compound, space group, case, method, remark, result, experiment
SnHgSeTe, -, 2D form, PW91, -, theoretical energy band gap 1.0 eV, -
HfNb2N3, "P-3m1, no. 164", under an applied pressure of 5 GPa, r2SCAN, -, cell parameter a 3.123 angstrom; cell length c 7.684 angstrom; ρ 10.40 g/cm3; average distance from each atom to its closest neighbor 2.203 angstrom; shortest center-to-vertex distance in the Nb coordination polyhedron 2.203 angstrom; longest Nb–X distance (X = first-shell neighbor) 2.228 angstrom, -
cubic perovskite barium zirconate, -, +2% axial strain in the [111] direction, PBEsol, -, strain energy 3.931 meV per atom; uniaxial stress (tension positive) 4.292 GPa, -
arsenic(III) sulfide, -, "2D form, keeping the As2Se3 lattice", PBE+D3(BJ), -, E_vac − E_CBM 4.9 eV, -
InAl2N3, "P3m1, no. 156", +2% axial strain in the [11-20] direction, PBE, -, lowest optical phonon frequency at Γ (imaginary shown as negative) 106.0 cm-1, -
FeCo2Si6, "P-3m1, no. 164", +1% axial strain in the [0001] direction, PBEsol, -, mean atomic volume 13 Å³/atom, -
In2CTe, "R3m, no. 160", (0001) in-plane biaxial strain of +2%, MACE-MPA-0 (machine-learned potential), without LO-TO splitting, top zone-centre optical mode 452 cm-1, -
Lu2CoIn3, "P6_3/mmc, no. 194", spin-unpolarized, LDA, -, mean density of states in a window of roughly ±0.4 eV centred on EF 0.704 states/eV per atom, -
HgMgC2O6, "R-3, no. 148", -, PBE, doubtful, direction-averaged hole mass mh (harmonic mean) 2.576 m_e, -
SnSi2C3, "Cmc2_1, no. 36", -, PBEsol, -, static dielectric constant ε0 12, -
GeSnO4, Pmn21, -, GLLB-SC, -, electron effective mass m* 0.25 m_e, -
CdNiTe2, R-3m, -, PBE, doubtful: it includes the strain energy of another functional's geometry, heat of formation -0.1 eV atom⁻¹, -
ordered Cd0.5Zn0.5S, "P6_3mc, no. 186", (10-10) in-plane biaxial strain of -2%, GLLB-SC, -, electron effective mass m* 0.19 m_e, -
zinc-blende ZnS, "F-43m, no. 216", -, PBEsol, -, bulk elastic modulus 77 GPa, bulk modulus = 76 GPa (zincblende)
Sc5N4P, "C2/m, no. 12", -, PET-OMAD-S (machine-learned potential), -, Voigt–Reuss–Hill shear modulus 110.2 GPa; aggregate Young's modulus Y (VRH) 265.0 GPa, -
In2Ga3As5, R3m, on the lattice of In2Ga3Sb5, HSE06+D3(BJ), -, theoretical energy band gap 0.0 eV, "Ga0.6In0.4As (alloy, F-43m): band gap = 0.9 eV (polycrystal, direct, n-type, extrapolated to 0 K, optical absorption)"